With PBE, we obtain for Li$_2$AgAuPd$_2$O$_4$ (Pmm2) a longest Ag bond length in the first coordination shell of 2.244 Å.